We ran HSE06 on r2SCAN geometries on a Zn atom (with a share of the trapped electrons; neighbours O at 1.96, 2.05 and 2.05 Å; nearest metal In at 2.70 Å; 3.64 Å from the defect) at interstitial H (charge -1; as a hydroxyl; nearest metals Zn at 2.5 Å, In at 2.9 Å, Ga at 3.3 Å, Ga at 3.4 Å and Zn at 3.6 Å) in amorphous InGaZnO4 with a low mass density of 4.75 g cm⁻³ (remark: such values missed their lab check; a learned potential made the glass; it may ionize in a larger cell; metals trap two of the electrons, and in HSE06 such forms are almost never as stable as charge +1) and found that its zinc-67 quadrupolar coupling C_Q is 29.0 MHz and its electric field gradient asymmetry parameter is 0.27.

We ran LAK on r2SCAN geometries on an H atom (neighbours Ga at 1.56 Å (which has 3 O), Zn at 1.88 Å (3 O); nearest O at 2.67 and 2.69 Å; H at 2.16 Å) at an O vacancy holding two H (charge 0; as two H on metals; the missing O was bonded to 2 Ga and 1 Zn; nearest metals Ga at 1.9 Å, Zn at 1.9 Å, Ga at 2.2 Å, Ga at 2.8 Å and In at 3.6 Å) in amorphous In-Ga-Zn-O (In:Ga:Zn = 2:1:1) (remark: such values missed their lab check, which had only other elements; a learned potential made the glass; includes a lasting rearrangement of the glass) and found that its ²H quadrupole coupling C_Q (eQV_zz/h) is 0.083 MHz and its electric field gradient asymmetry parameter is 0.28.

When a Ga atom (neighbours O at 1.86, 1.89, 1.93, 1.96 and 2.00 Å; nearest metal Ga at 2.86 Å; 3.91 Å from the defect) at interstitial H (charge +1; as a hydroxyl; nearest metals Ga at 2.2 Å, Ga at 2.3 Å, Ga at 2.6 Å, Ga at 2.9 Å and Ga at 2.9 Å) in amorphous Ga2O3 (a-Ga2O3) is calculated with LAK ΔSCF on r2SCAN geometries (remark: not checked against measurements; a learned potential made the glass; includes a lasting rearrangement of the glass; without the cell's charged background, about 0.2 eV higher per unit of positive charge), the Ga 2p XPS binding energy shift vs. the mean over Ga atoms in the defect-free film is -0.17 eV.

We ran r2SCAN+rVV10 on the band of the Si-Si stretch of SiH3 bonded to Si (one mode per cell) at the reacting site after the step Si2H6(g) → Si2H5* + H* (at neighbouring atoms of two dimers in one row (bare Si and bare Ge)) on adsorbate-free Si(001)-(2x1) (supercell cross-section 2.4 nm²) (remark: the product may have lower forms) and found that its ⟨d⟩ of the stretching bonds is 2.336 angstrom, its Cartesian spring constant between the bonded atoms along the internuclear axis is 9.5 eV/Å² and its share of the assigned vibration in the band is 78 %.

We ran RPBE//rev-vdW-DF2 on MoO2(C2H5)I* → MoO2(C2H4)I* + H* on Mo(110) (remark: this method puts whole depositions too far uphill) and found that its reaction energy with each species adsorbed separately is -0.34 eV.

We ran binary-encounter-Bethe (BEB) theory on Hartree-Fock orbitals with an ωB97M-V threshold on gaseous CoH2Cl (name: chlorodihydridocobalt) (remark: not checked against measurements; its ionization threshold is unsure; Hartree-Fock's electronic state may differ from DFT's; a ground state's spin is unsure; a species has a lower, rearranged form) and found that its peak electron-impact TICS is 8.05 Å² and its electron energy at the ionization cross section maximum is 72 eV.

We ran RPBE at r2SCAN's lattice on a vacancy of Si next to interstitial H in α-quartz SiO2 (P3221) (charge -1, C1 symmetry, local vibrational mode: the highest of 3, mainly a stretch of O-H) (remark: may depend on the cell's size and k-points; rough, as the stretch pulls hard on its neighbours) and found that its harmonic wavenumber ν̃ is 2003 cm-1.

When Cl–H bond scission of HCl* to Cl* + H* over the Si termination of NbSi2(10-12) is calculated with rev-vdW-DF2 (remark: this method missed its lab check; the saddle has no imaginary mode on a rigid slab; the saddle is mainly another motion than the bond's breaking), the activation barrier relative to the adsorbed reactant is 0.05 eV and the transition-state level on the energy profile, with the gas-phase reactant as zero is -0.18 eV.

We ran ωB97M-V//ωB97X-D3(BJ) on the gas-phase silylation RhCl(CO)2 + SiH4 → Rh(SiH3)(CO)2 + HCl (remark: not checked against measurements) and found that its reaction enthalpy ΔH_r (298 K) is 27.0 kJ mol⁻¹, its Gibbs free energy change for the reaction at 100 °C and 1 bar is 25.3 kJ mol⁻¹, its Gibbs free energy change for the reaction at 200 °C and 1 bar is 24.9 kJ mol⁻¹, its Gibbs free energy change for the reaction at 300 °C and 1 bar is 24.5 kJ mol⁻¹ and its Gibbs free energy change for the reaction at 400 °C and 1 bar is 24.0 kJ mol⁻¹.

We ran r2SCAN+rVV10 on MeOH adsorbed on fluorinated monoclinic HfO2(-111), with 18.3 F per nm² (coverage 0.76 per nm², intact) (remark: not checked against measurements; the surface is metastable, as it has a lower form; a bond of the surface opens) and found that its electronic adsorption energy ΔE_ads, exothermic negative is -1.34 eV.

When the reaction Mo(C6H6)* + H2 → MoH(C6H6)* + H* (with that H on an atom that held the fragment, with further changes of bonds) on amorphous Si3N4 with 4.3 NH2 and 4.3 NH per nm², carrying the product of Mo(C6H6)2 → Mo(C6H6)* + C6H6 (simulation cell cross-section 1.16 nm²) is calculated with ωB97M-V//r2SCAN+rVV10 (remark: not checked against measurements; a lower path may exist; includes a rearrangement of the surface; its edge-sharing tetrahedra may be unusually reactive; one patch of a glass that a learned potential made; the adsorbed molecule has a nearly broken bond; the precursor's own reaction is doubtful; the slab has a lower form), the reaction barrier from the adsorbed state is 1.80 eV.

We ran DFT (PBEsol) on the type A step (close-packed edge, {100}-type riser) between (111) terraces of Rh (Fm-3m) (unreconstructed monatomic step, vicinal (112) surface, terrace width 6.2 Å, Rh atom with coordination number 9 (cutoff 3.20 Å)) and found that its z − z_bulk (z along the outward normal of the vicinal surface) is -0.07 angstrom, its average relative bond-length change Δd/d_bulk is -1.2 % and its centre of the occupied d band (ε_d − E_F) is -2.67 eV.

When Ru (P63/mmc) (pulled along [0001] under a steady isostatic pressure of 4 GPa, otherwise free to deform, stress and strain zeroed after pressurization) is calculated with RPBE (remark: not checked against measurements; in r2SCAN an instability sets in before the peak), the ideal strength in tension (first peak of the true stress vs. strain curve) is 49.8 GPa and the engineering tensile strain at peak stress is 17.5 %.

When an isolated Mo⁰–Cd⁰ atom pair (for the lowest-energy unrestricted determinant found) is calculated with scalar-relativistic r2SCAN, the ⟨S**2⟩ at r = 0.8 Å is 2.03, the ⟨S**2⟩ at r = 0.9 Å is 2.03, the ⟨S**2⟩ at r = 1 Å is 2.02, the ⟨S**2⟩ at r = 1.1 Å is 2.02, the ⟨S**2⟩ at r = 1.2 Å is 2.01 and the ⟨S**2⟩ at r = 1.3 Å is 2.01.

When the C self-interstitial (C_i) in 4H-SiC (P63mc) (M_tot = 0 μ_B at q = +2, M_tot = 1 μ_B at q = +1) is calculated with r2SCAN meta-GGA, the configuration coordinate displacement ΔQ for the +2/+1 transition is 1.00 amu^½ Å and the maximum ionic displacement between the +2 and +1 charge states is 0.08 angstrom.

When As on Al's site in alpha-Al2O3 (R-3c) (neutral, 1e20 defects/cm³, averaged over directions) is calculated with HSE06 (partly with r2SCAN force constants) + T-matrix and Boltzmann transport (remark: the same calculation in r2SCAN missed its lab check), the phononic thermal conductivity k_ph at 200 K is 45.7 W/m-K, the phononic thermal conductivity k_ph at 400 K is 20.8 W/m-K and the phononic thermal conductivity k_ph at 600 K is 14.2 W/m-K.

When the model's 9 O atoms bonded to two Hf and one Si in the amorphous HfO2 in a stack of HfO2/SiO2 on Si(001) is calculated with PBEsol on HSE06 geometries (remark: atoms' shifts narrowly missed their lab check; one small model of the interface; includes this model's interface dipole), the mean ΔE_B(O 1s) (initial state, relative to mean E_B inside amorphous SiO2 on the channel top surface) is 0.19 eV, the lowest oxygen 1s binding-energy shift without final-state effects, measured from the mean line position inside the amorphous SiO2 on the channel's upper surface is -0.25 eV and the initial-state shift of the oxygen 1s binding energy (highest value, relative to the mean inside the amorphous SiO2 on the channel's upper face) is 0.42 eV.

When a gallium–arsenic divacancy (VGa–VAs) in GaAs (charge +1, spin 1/2, about Cs symmetry, nucleus: Ga with 4 As at 2.41 to 2.51 Å, 4.6 Å from the atom with the most spin, mean of 2 alike) is calculated with r2SCAN on HSE06 geometries (remark: sensitive to the k-mesh), the site spin magnetisation (Voronoi-cell integration) is 0.000 electrons.

We ran harmonic transition-state theory on optB88-vdW//rev-vdW-DF2 on cleavage of chlorine from surface-bound RuCl2, with RuCl and Cl both staying adsorbed, on RuAl(100) terminated by aluminum (remark: the same calculation in rev-vdW-DF2 missed its lab check on barriers) and found that its log10 k_fwd (s⁻¹) at 200 °C is 9.8, its log10 k_fwd (s⁻¹) at 300 °C is 10.3, its log10 k_fwd (s⁻¹) at 400 °C is 10.7 and its log10 of the site-normalized backward rate constant in s⁻¹ at unit coverages, 300 °C is 4.5.

We ran r2SCAN meta-GGA on the F-As pair (F_i–As_Ge) in Ge (at the experimental lattice parameters, charge state 0) and found that its Bader atomic charge at a single Ge site (distance to defect centre: 0.3 Å) is 0.41 e, its average Bader charge of 3 Ge atoms 2.5 Å from the defect center is 0.03 e, its average Bader charge of 6 Ge atoms 4.0 Å from the defect center is 0.12 e, its average Bader charge of 4 Ge atoms 4.7 Å from the defect center is 0.03 e and its average Bader charge of 3 Ge atoms 6.2 Å from the defect center is -0.02 e.

When wurtzite AlN with Mg on 4.17% of the cation sites and O on 4.17% of the anion sites (stress-free, one quasi-random Al46Mg2N46O2 cell, lowest unconstrained path found for polarization reversal in 48 formula units) is calculated with DFT (PBEsol) (remark: not checked against measurements), the polarization switching barrier is 83.8 meV per formula unit.

When the reaction [C4H7O]* + Ru(EtCp)(dmpd) → dmpd* + [C4H7O]Ru(EtCp)* (Ru(EtCp)(dmpd) = (2,4-dimethylpentadienyl)(ethylcyclopentadienyl)ruthenium) at a full inhibitor layer of butanal (bound by butanal → C4H7O* + ½ H2; 5.6 per nm²), less one molecule per cell, on clean TiN(100) (1.78 nm² supercell, gas pressure 10 Pa) is calculated with transition-state theory on rev-vdW-DF2//r2SCAN+rVV10 (remark: not checked against measurements; a structure isn't fully relaxed; from a constrained structure, not a true saddle; the final products' energy is unknown; with estimated vibrations), the log10(net TOF / s⁻¹) at 150 °C, without competing reactions is -55.5, the log10(net TOF / s⁻¹) at 250 °C, without competing reactions is -45.2 and the log10(net TOF / s⁻¹) at 350 °C, without competing reactions is -38.1.

When the reaction Co(Me-amd)* + H* → Co* + HMe-amd* on Co(0001) (HMe-amd: N,N'-dimethylacetamidine, Me-amd: N,N'-dimethylacetamidinate) is calculated with optB88-vdW//rev-vdW-DF2 (remark: this method puts whole depositions too far uphill), the reaction energy with each species adsorbed separately is 0.46 eV.

When a Ga atom (neighbours O at 1.80, 1.81, 1.86 and 1.93 Å; nearest metal Ga at 2.98 Å) in amorphous In-Ga-Zn-O (In:Ga:Zn = 1:4:1) (undefected host, quenched structure no. 2) is calculated with LAK ΔSCF on r2SCAN geometries (remark: not checked against measurements; a learned potential made the glass), the Ga 2p XPS binding energy shift vs. the mean over Ga atoms in the defect-free film is 0.01 eV.